Computed values

Formula & Space group & Functional & Result \\
\hline
AgO$_5$SeV & Pbcm & HSE06 & calculated band gap 1.8 eV \\
MnPSc & P$\bar{6}$2m & r2SCAN & shear modulus 85.8 GPa; Young's modulus 206 GPa; Poisson ratio 0.20; density 4.71 g/cm³; hydrostatic bulk modulus 115 GPa; universal anisotropy index 0.22 \\
InPdZn & Cmcm & r2SCAN & interband ε2 (3 eV) 12; interband ε2 (5 eV) 6.5 \\
MnIrPtGa & I-4m2 & r2SCAN & sizes of spin moments (with spin-orbit coupling, Mn) 3.84 μB \\